{"compound": "beta-MoGe2", "space_group": "No. 139", "method": "r2SCAN meta-GGA", "C13 [GPa]": 84.74, "C33 [GPa]": 371.0, "C44 [GPa]": 156.4, "Poisson's ratio from the Hill-averaged bulk and shear moduli": 0.177, "polycrystalline longitudinal elastic wave velocity v_l [km/s]": 6.454, "speed of sound (shear waves, polycrystal) [km/s]": 4.043}
{"compound": "GaCoSrO6", "space_group": "No. 162", "method": "r2SCAN meta-GGA", "remark": "doubtful: two programs disagree under PBEsol", "N(E) within ~0.4 eV of E_F [states/eV per atom]": 0.629, "spin polarization near the Fermi level [%]": -33.90, "largest local spin magnetic moment μ_spin [Bohr magnetons]": 1.111, "relative energy E_rel (reference: P312 ordering) [meV atom⁻¹]": 64.61}
{"compound": "Sn7Si4C3", "space_group": "No. 160", "method": "PET-OMat-S (machine-learned potential)", "average volume per atom [Å^3/atom]": 22.3}
{"compound": "Pd5Cu3", "space_group": "I4mm", "system": "on the lattice of Ag5Cu3", "method": "PET-MAD-S 1.6 (machine-learned potential)", "bulk modulus B [GPa]": 92}
{"compound": "Ru2MnMg", "space_group": "No. 166", "system": "(0001) in-plane biaxial strain of +3%", "method": "SevenNet-0 (machine-learned potential)", "strain energy [meV atom⁻¹]": 11.79, "mean in-plane stress σ_∥ (positive = tensile) [GPa]": 4.881}
{"compound": "SnZn2As3", "space_group": "No. 8", "system": "ordered, space group Cm", "method": "HSE06 hybrid DFT", "calculated VBM–CBM gap [eV]": 0.00}
{"compound": "MgTaNi2", "space_group": "P4/mmm", "method": "PBEsol+DMFT", "largest persistent d-electron local moment in the paramagnet [Bohr magnetons]": 0.067, "maximum equal-time d-shell moment [Bohr magnetons]": 1.014, "quasiparticle mass renormalization": 1.161}
{"compound": "Mo3Ta5N8", "space_group": "No. 38", "method": "MACE-MPA-0 (machine-learned potential)", "remark": "without LO-TO splitting", "maximum zone-center phonon frequency (no LO-TO splitting) [cm-1]": 576}
{"compound": "Al5N2As2Sb", "space_group": "Cm", "method": "WC", "N(E) within ~0.2 eV of E_F [states/eV per atom]": 0.127}
{"compound": "IrHfLiGe", "space_group": "No. 216", "method": "MACE-MPA-0 (machine-learned potential)", "ΔH_f [eV atom⁻¹]": -0.74}
{"compound": "K2Pd", "space_group": "P6/mmm", "method": "AM05", "ΔH_f [eV atom⁻¹]": 0.29}
{"compound": "GaInZnSe3Te", "space_group": "No. 1", "system": "-2.4% [100] uniaxial strain", "method": "PET-OMAD-S (machine-learned potential)", "average volume per atom [Å^3/atom]": 26.6}
{"compound": "SnLiRbF6", "space_group": "No. 149", "method": "GGA-PBEsol", "remark": "doubtful", "hole effective mass (harmonic mean over directions) [m_0]": 8.329}
{"compound": "Al3Pd4La2Si", "space_group": "No. 115", "system": "(100) in-plane biaxial strain of +2.4%", "method": "DFT-LDA", "N(E) within ~0.2 eV of E_F [states/eV per atom]": 0.649}
{"compound": "Mn2Li3Au3", "space_group": "Pmmm", "method": "DFT-LDA", "remark": "not the ground state", "N(E) within ~0.2 eV of E_F [states/eV per atom]": 0.596, "spin polarization near the Fermi level [%]": -52.09, "largest local spin magnetic moment μ_spin [Bohr magnetons]": 3.604}
{"compound": "GdAuOSe", "space_group": "P4/nmm", "method": "PBEsol+U", "net spin moment [μB/atom]": 1.75}
{"compound": "In2Ga3As5", "space_group": "Cm", "method": "HSE06 hybrid DFT", "average volume per atom [Å^3/atom]": 25.0}
{"compound": "YB6", "space_group": "No. 221", "system": "+3% uniaxial deformation along [111], cell otherwise fixed", "method": "r2SCAN meta-GGA", "N(E) within ~0.2 eV of E_F [states/eV per atom]": 0.120, "strain energy [meV atom⁻¹]": 5.874, "σ (uniaxial, tension positive) [GPa]": 6.402}
{"compound": "GaAl4N4As", "space_group": "No. 119", "system": "-1.5% [001] uniaxial strain", "method": "GGA-PBEsol", "average volume per atom [Å^3/atom]": 12.5}
{"compound": "Rh4NiCu", "space_group": "P3m1", "method": "PET-OMat-S (machine-learned potential)", "bulk modulus B [GPa]": 209}
{"compound": "BiSrCsBr6", "space_group": "No. 163", "method": "DD-RSH-CAM", "calculated direct gap E_g,dir [eV]": 6.088}
{"compound": "Hg2PbS3", "space_group": "No. 156", "method": "MACE-MPA-0 (machine-learned potential)", "average volume per atom [Å^3/atom]": 29.9}
{"compound": "Zr5HfC6", "space_group": "No. 191", "method": "TM", "average volume per atom [Å^3/atom]": 13.3}
{"compound": "Ni2SrO6", "space_group": "No. 162", "method": "PET-OMat-S (machine-learned potential)", "average volume per atom [Å^3/atom]": 12.6}